DFT results

With HSE06 ΔSCF on r²SCAN geometries, we obtain for the Be-vacancy pair (Be(Ga)–Vac(O)) in β-gallium oxide (C2/m) (charge -1, on the O site with 3 Ga at 1.84 to 1.94 Å and the Ga site with 6 O at 1.94 to 2.07 Å, atom: Be with 3 O at 1.58 to 1.61 Å, part of the defect) (remark: such values missed their lab check, which had only other elements) a ΔE_B(Be 1s) relative to Be_Ga (q = -1) of 0.65 eV.
Calculations on the Be-Be pair (Be(Ga)–Be(i)) in hexagonal gallium nitride (charge +1, atom: Be with 3 N at 1.59 to 1.77 Å and 1 Be at 1.90 Å, part of the defect) with r²SCAN ΔSCF (remark: such values missed their lab check, which had only other elements) yield a ΔE_B(Be 1s) relative to Be_Ga (q = -1) of 1.52 eV.
With r²SCAN ΔSCF, we obtain for the Be-O pair (Be(B)–O(N)) in hexagonal boron nitride (at the measured lattice, charge 0, atom: Be with 2 N at 1.53 Å and 1 O at 1.58 Å, part of the defect) (remark: such values missed their lab check, which had only other elements) a ΔE_B(Be 1s) relative to Be_B (q = -1) of 2.48 eV.